Computed values

Task: estimate the r²SCAN result for Mg2ZnBN3 in P63/mmc.
Answer: heat of formation -0.86 eV/atom